Simulation summary

amorphous InGaZnO4 of low density (5.24 g/cm³), In atom (bonded to 5 O at 2.07 to 2.18 Å), defect-free, quenched sample 6 by r2SCAN (remark: such values missed their lab check, which had only other elements; a learned potential made the glass) -> ¹¹⁵In quadrupolar coupling constant C_Q 269 MHz, EFG asymmetry parameter η 0.52